## amorphous SiO2 with 4.1 OH per nm², N atom (in a molecule with no bond to the surface; bonded to 2 C and Si; accepting an H bond from O) of intact adsorbed SiMe3(NEt2), coverage 0.69 per nm²
HSE06 ΔSCF on r2SCAN+rVV10 geometries results
remark: not checked against measurements; one small patch, and a learned potential made the glass; the surface is metastable, as it has a lower form; at best metastable, as a reacted form is lower
core-level N 1s binding-energy shift (relative to N bonded to 2 C and Si in gaseous SiMe3(NEt2)): 0.91 eV